Calculated properties

Re on Si's site in MoSi2 (I4/mmm) was studied in r2SCAN meta-GGA (remark: not checked against measurements), where its formation energy above that of the most favorable Re site, at the Mo-rich extreme where the formation energy of a native defect falls to zero equals 0.22 eV, its formation energy above that of the most favorable Re site, at the Si-rich extreme where the formation energy of a native defect falls to zero equals 9.08 eV and its ΔEf relative to the most stable Re site (midpoint chemical potentials) equals 4.65 eV.
Within DFT (PBEsol), Si-site Re (Re_Si) in orthorhombic TiSi₂ (Fddd) (with a the shortest axis and c the longest) (remark: not checked against measurements) is found to have a formation energy above that of the most favorable Re site, at the Ti-rich extreme where the formation energy of a native defect falls to zero of 0.35 eV, a formation energy above that of the most favorable Re site, at the Si-rich extreme where the formation energy of a native defect falls to zero of 5.64 eV and a ΔEf relative to the most stable Re site (midpoint chemical potentials) of 3.00 eV.
Cu-site Re (Re_Cu) in tetragonal CuAl₂ (I4/mcm) was studied in DFT (PBEsol) (remark: not checked against measurements), where its formation energy above that of the most favorable Re site, at the Cu-rich extreme where the formation energy of a native defect falls to zero equals 0.02 eV, its formation energy above that of the most favorable Re site, at the Al-rich extreme where the formation energy of a native defect falls to zero equals 0.00 eV and its ΔEf relative to the most stable Re site (midpoint chemical potentials) equals 0.00 eV.
Within RPBE, Re on Si's site in CoSi (P213) (remark: not checked against measurements) is found to have a formation energy above that of the most favorable Re site, at the Co-rich extreme where the formation energy of a native defect falls to zero of 0.00 eV, a formation energy above that of the most favorable Re site, at the Si-rich extreme where the formation energy of a native defect falls to zero of 3.06 eV and a ΔEf relative to the most stable Re site (midpoint chemical potentials) of 1.34 eV.
Within DFT (PBEsol), Re on Al's site in NiAl (Pm-3m) (remark: not checked against measurements; it's magnetic in only some functionals) is found to have a formation energy above that of the most favorable Re site, at the Ni-rich extreme where the formation energy of a native defect falls to zero of 0.00 eV, a formation energy above that of the most favorable Re site, at the Al-rich extreme where the formation energy of a native defect falls to zero of 1.92 eV and a ΔEf relative to the most stable Re site (midpoint chemical potentials) of 0.92 eV.
Within RPBE, Sc-site Re (Re_Sc) in cubic Al₃Sc (Pm3̄m) (remark: not checked against measurements) is found to have a formation energy above that of the most favorable Re site, at the Al-rich extreme where the formation energy of a native defect falls to zero of 0.00 eV, a formation energy above that of the most favorable Re site, at the Sc-rich extreme where the formation energy of a native defect falls to zero of 2.63 eV and a ΔEf relative to the most stable Re site (midpoint chemical potentials) of 1.15 eV.
Co-site Re (Re_Co) in cubic CoSi₂ (Fm3̄m) was studied in RPBE (remark: not checked against measurements), where its formation energy above that of the most favorable Re site, at the Co-rich extreme where the formation energy of a native defect falls to zero equals 1.09 eV, its formation energy above that of the most favorable Re site, at the Si-rich extreme where the formation energy of a native defect falls to zero equals 0.14 eV and its ΔEf relative to the most stable Re site (midpoint chemical potentials) equals 0.60 eV.